Simulation summary

According to r2SCAN, Ca2Pd3PtAs3 (Imm2) has a calculated band gap of 0.00 eV.
At the r2SCAN level, ThNbN3 (R3c) shows a calculated band gap of 2.06 eV.
At the HSE06 level, KYO2 (P63/mmc) shows a calculated band gap of 5.76 eV.
According to HSE06, RbYO2 (P63/mmc) has a calculated band gap of 5.38 eV.
At the G0W0 with spin-orbit coupling level, TlAuO2 (Cmcm) shows a calculated band gap of 2.26 eV.
According to r2SCAN+rVV10, WO2F2 (Fmm2) has a calculated band gap of 3.27 eV.
According to HSE06, TlSbS2 (Pm) has a calculated band gap of 0.94 eV. When TlSbS2 (P-1) is measured, the band gap is 1.42 eV (thermal gap, conductivity vs temperature).
At the HSE06 level, CaZnTi2O6 (P42/nmc) shows a calculated band gap of 3.46 eV.